DFT results

r²SCAN gives a (10-11)-oriented film of SiO2 (~14 Å thick, outermost O replaced by S) a CBM depth below vacuum of 5.1 eV.

r²SCAN predicts that SrAl2 (space group P6/mmm) (remark: doubtful: it includes the strain energy of another functional's geometry) has a ΔHf of -0.2 eV atom⁻¹.

MACE-MPA-0 (machine-learned potential) predicts that monoclinic NiCo2Fe6Mn6 (space group Cm) has a volume of 11 Å3/atom.

evGW0@r2SCAN predicts that triclinic W2CuYO8 (space group P-1) has a computed bandgap energy of 2.5 eV.

LDA predicts that Sc5P4O (space group I4) has a N(E) within ~0.4 eV of EF of 0.221 states/eV per atom.

HSE12 gives a (110) film of WIr (about 8 Å thick ({100} on the underlying cubic axes), with Pt for the outermost Ir) a computed bandgap energy of 0.0 eV.

SOGGA11 gives LuScMn4C4 (space group F222) a volume of 11 Å3/atom.

GGA-PBEsol gives Se_Ag^{0} in orthorhombic AgScSrSSe2 (space group Cmcm) (36-atom supercell) a mean radial shift ⟨Δr⟩ of the defect's first neighbours (negative if inward) of 0.134 angstrom and a largest host-atom relaxation distance of 1.444 angstrom.

r²SCAN gives a (010) film of Hf2Co2Zn (about 10 Å thick (on the ordered crystal's own axes), with Fe for the outermost Co) a N(E) within ~0.2 eV of EF of 0.669 states/eV per atom, a spin polarisation of the electronic states near the Fermi level of 18.07 % and a maximum spin magnetic moment on a single atom of 2.871 μB.

GGA-PBEsol gives a (110)-oriented tetragonal PtCo surface (space group P4/nmm) (7.6 Å thick layer) a vacuum work function of 5.3 eV.

r²SCAN gives the (110) surface of Ti2NbPd (space group P4/mmm) (11.2 Å film) a vacuum work function of 4.2 eV.

r²SCAN predicts that Pb substituting for In (site 2 of 2) in TlIn4I5 (space group C2/m) (1 in 12) (remark: doubtful) has a substitutional energy of 1.1 eV.

r2SCAN+SOC predicts that the (100) surface of ZrPS (space group P4/nmm) (3.6 Å film) has a vacuum work function of 4.8 eV.

HSE gives Ti_Mn in tetragonal MnRb2F5 (space group P4/mmm) (1 of 4 replaced) (remark: doubtful) a computed largest spacing between adjacent energy levels near the Fermi level of 2.038 eV.

r²SCAN predicts that a (100)-oriented tetragonal Co2La3Si2N3 surface (space group I4/mmm) (7.5 Å thick layer) has a vacuum work function of 2.8 eV.

HSE gives trigonal AlAu6La2 (space group P-3m1) a N(E) within ~0.4 eV of EF of 0.389 states/eV per atom.

GGA-PBEsol gives MnFe5PdNi3 (space group P4mm) (remark: doubtful) a C13 of 148.9 GPa, a C33 of 313.4 GPa, a C44 of 142.1 GPa, a maximum spin magnetic moment on a single atom of 2.671 μB and a νH of 0.276.

r²SCAN gives a (001)-oriented orthorhombic In6Ti5 surface (space group Immm) (6.6 Å thick layer) a mean nearest-neighbour distance of 2.857 angstrom, an extent of the slab's atomic coordinates along the surface normal of 5.183 angstrom and a separation of the closest pair of atoms of 2.813 angstrom.

GGA-PBEsol gives a neutral Ni-on-Ag antisite in Ag2Cu3NiSn2 (space group Pmm2) (32-atom cell, from the pure elements) a defect formation enthalpy ΔHf of -0.3 eV.

r²SCAN predicts that Sc_Rh^{0} in cubic InCoRhSc (space group F-43m) (32-atom supercell) has a N(E) within ~0.4 eV of EF of 0.489 states/eV per atom, a spin polarisation of the electronic states near the Fermi level of 1.44 %, a total spin magnetic moment of the cell of 3.207 μB and a maximum spin magnetic moment on a single atom of 1.188 μB.

r²SCAN gives Ti_Sc in triclinic In4Sc4Y5 (space group P-1) (1 of 8 replaced) a unit cell dimension a of 4.759 angstrom, a unit cell dimension b of 8.766 angstrom, a lattice parameter c of 9.097 angstrom, an avg. dopant–NN distance (12 neighbors) of 3.245 angstrom and a volume change per atom of -1.698 %.

r²SCAN gives Cl substituting for Te in La3Te4 (space group I-43d) (1 in 16) a N(E) within ~0.4 eV of EF of 0.731 states/eV per atom.

GGA-PBEsol predicts that a (101)-oriented beta-CdAg2I4 surface (space group I-42m) (17.0 Å thick layer) has a surface energy σ of 0.1 J m⁻².

r²SCAN predicts that PdPtGe (space group P63mc) has a N(E) within ~0.4 eV of EF of 0.319 states/eV per atom.